formula  symmetry  method  remark  result
AlIr4Sc5  P4/mmm, no. 123  r²SCAN  -  plasma frequency 3.35 eV; rms Fermi velocity 4.71 ×10⁵ m/s; resistivity times mean free path 23.2 ×10⁻¹⁶ Ω m²; lowest plasma frequency 3.17 eV; highest plasma frequency 3.44 eV; resistivity times mean free path along best axis 19.9 ×10⁻¹⁶ Ω m²
TaNb2W  P4/mmm  r²SCAN  -  permittivity at 633 nm (ε1) -0.31; permittivity at 633 nm (ε2) 20
ReHCl6  P-1, no. 2  r2SCAN+rVV10 shifted to the HSE06 gap  -  refractive index at long wavelengths 2.36; electronic permittivity 5.57; refractive index at 589 nm 2.50; birefringence at long wavelengths 0.519; birefringence at 589 nm 0.969; onset of direct absorption at 1 per μm 1.36 eV
Ir3PaBa4O12  R-3m, no. 166  r2SCAN shifted to the HSE06 gap  -  refractive index at long wavelengths 2.51; electronic permittivity 6.28; refractive index at 589 nm 3.28; birefringence at long wavelengths 0.711; birefringence at 589 nm 2.291; onset of direct absorption at 1 per μm 1.91 eV
Co2SrAsP  I4mm, no. 107  r²SCAN  -  nearest neighbours (Co–P) 2.19 Å; nearest neighbours (Co–As) 2.31 Å; nearest neighbours (Sr–As) 3.24 Å
RhCo2RbCl8  R-3, no. 148  r2SCAN+U+rVV10 shifted to the HSE06 gap  -  refractive index at 589 nm (across c) 2.06; refractive index at 589 nm (along c) 2.07
InMnF3  Ama2, no. 40  r2SCAN+U  elastically unstable  density 4.06 g/cm³
CuAu-ordered CuAlSe2  P-4m2  r2SCAN+rVV10  -  distance to the next valence band 0.00 eV
C3H16As2N2O8  C2/c, no. 15  HSE  -  theoretical least direct gap 6.53 eV; theoretical band gap with spin-orbit coupling 6.49 eV
Pb3NiY5  P6_3/mcm, no. 193  r²SCAN  -  absorption of a small sphere in water (400 to 700 nm) 16 μm²/μm³; absorption of a small sphere in water (700 to 1350 nm) 6.2 μm²/μm³
VTi5C3  C2/m, no. 12  r²SCAN  -  shear modulus 120 GPa; Young's modulus 301 GPa; Poisson ratio 0.25; density 4.72 g/cm³; hydrostatic bulk modulus 203 GPa; universal anisotropy index 0.23
Pd12Ni5Fe  Cmmm, no. 65  r²SCAN  -  magnetisation 0.57 T; spin polarisation at Fermi level -69 %
OsAuBr6  C2/m, no. 12  r2SCAN+rVV10  -  largest spin moment within a sphere 1.13 μB
Al2IrV  P4/mmm, no. 123  r²SCAN  -  plasma frequency 2.77 eV; rms Fermi velocity 2.44 ×10⁵ m/s; resistivity times mean free path 18.6 ×10⁻¹⁶ Ω m²; lowest plasma frequency 2.09 eV; highest plasma frequency 3.05 eV; resistivity times mean free path along best axis 14.3 ×10⁻¹⁶ Ω m²
La2NiPt6Ge  C2/m  r²SCAN  -  energy of formation -0.84 eV/atom
Pt3Mg4  R-3m, no. 166  r²SCAN  -  absorption of a small sphere in water (400 to 700 nm) 19 μm²/μm³; absorption of a small sphere in water (700 to 1350 nm) 4.0 μm²/μm³
Al2Ra3Ge2  Immm, no. 71  r²SCAN  -  interband ε2 (3 eV) 13; interband ε2 (5 eV) 5.2
Sn2Na2RbI7  Imm2, no. 44  r2SCAN+rVV10  -  band centre from the valence band top (filled shells, I 5p) -2.55 eV
RhY3B7  Cmcm, no. 63  r²SCAN  -  wavelength (dip in reflectance) 410 nm; reflectance (dip in reflectance) 38 %
Ca6Se5S  C2/m, no. 12  r2SCAN+rVV10  -  gap slope with pressure -43.4 meV/GPa; theoretical gap slope with log volume 2.40 eV; theoretical least direct gap slope with log volume 1.38 eV; hydrostatic bulk modulus 55.2 GPa
PdMgF4  Cmmm, no. 65  r²SCAN  -  net moment 0.00 μB/atom
MoW3Ta6  P2_1/m, no. 11  r²SCAN  -  mean Bader basin volume (Ta) 15.7 Å³; mean Bader basin volume (W) 19.3 Å³; mean Bader basin volume (Mo) 18.1 Å³
AuCuBa6  P-31c, no. 163  r²SCAN  -  net moment 0.06 μB/atom
Sc3GaTe2  C2/m  HSE  -  theoretical band gap 0.00 eV
Al3Sc4Ge  Pmm2, no. 25  r²SCAN  -  mean Bader basin volume (Sc) 13.1 Å³; mean Bader basin volume (Al) 26.8 Å³; mean Bader basin volume (Ge) 31.9 Å³
HfDy3Rb3S8  R-3m, no. 166  r2SCAN+rVV10  -  electron mass (in the ab plane) 0.50 m_e; electron mass (along c) 1.2 m_e
CrCsH4  C2/m, no. 12  r²SCAN  -  mean Bader charge (Cs) 0.82 e; mean Bader charge (Cr) 1.21 e; mean Bader charge (H) -0.51 e
Ni2TlCs3F9  P-3m1, no. 164  r2SCAN+U  -  distance to the next valence band of its spin 1.23 eV
Al2Cu2PtNiHf2  P-4m2, no. 115  r²SCAN  -  unscreened plasma energy of free electrons 3.49 eV; lowest plasmon 16.20 eV; plasmonic quality −ε1/ε2 at 633 nm 0.07; sunlight absorbed by an opaque piece 48 %; daylight through a 10 nm film 35 %; width of hyperbolic range 0.00 eV
Cu3BaF9  Amm2, no. 38  HSE  -  theoretical least direct gap 1.17 eV
Co4Fe3V2  C2/m, no. 12  r²SCAN  -  field gradient Vzz (V) 1.18 ×10²¹ V/m²; field gradient's asymmetry (V) 0.21; quadrupole coupling size (V) 1.48 MHz; highest NQR line (V) 0.316 MHz
ZnAu6Zr  C2/m, no. 12  r²SCAN  -  unscreened plasma energy of free electrons 4.12 eV; least unscreened plasma energy over polarisations 3.17 eV; plasmonic quality −ε1/ε2 at 633 nm 0.10; sunlight absorbed by an opaque piece 39 %; daylight through a 10 nm film 20 %; width of hyperbolic range 0.00 eV